{"formula": "chalcopyrite copper aluminum ditelluride", "xc": "r²SCAN's bands fitted to HSE06's (with spin-orbit coupling)", "band gap of the bands used, in HSE06 with spin-orbit coupling [eV]": 2.07}
{"formula": "Bi₄Al₂S₉", "sg": "P-3c1", "xc": "r²SCAN's bands fitted to HSE06's (with spin-orbit coupling)", "band gap of the bands used, in HSE06 with spin-orbit coupling [eV]": 0.92}
{"formula": "Ag2ZnSnTe4", "sg": "I-4", "xc": "r²SCAN's bands fitted to HSE06's (with spin-orbit coupling)", "band gap of the bands used, in HSE06 with spin-orbit coupling [eV]": 0.66}
{"formula": "K₂Ni₃Se₄", "sg": "Fddd", "xc": "r²SCAN's bands fitted to HSE06's (with spin-orbit coupling)", "band gap of the bands used, in HSE06 with spin-orbit coupling [eV]": 1.64}
{"formula": "BaSnS3", "sg": "Pnma", "xc": "r²SCAN's bands fitted to HSE06's (with spin-orbit coupling)", "band gap of the bands used, in HSE06 with spin-orbit coupling [eV]": 1.72}
{"formula": "Ag₂ZnSiTe₄", "sg": "I-4", "case": "temperature: 600, bands: hse06, carriers: holes, doping: 19", "xc": "r²SCAN's bands fitted to HSE06's (with spin-orbit coupling)", "band gap of the bands used, in HSE06 with spin-orbit coupling [eV]": 1.38}
{"formula": "α-bismuth tantalate", "case": "temperature: 600, bands: hse06, carriers: electrons, doping: 19", "xc": "r²SCAN's bands fitted to HSE06's (with spin-orbit coupling)", "band gap of the bands used, in HSE06 with spin-orbit coupling [eV]": 4.25}
{"formula": "MgCdS2", "sg": "P-4m2", "xc": "r²SCAN's bands fitted to HSE06's (with spin-orbit coupling)", "band gap of the bands used, in HSE06 with spin-orbit coupling [eV]": 3.12}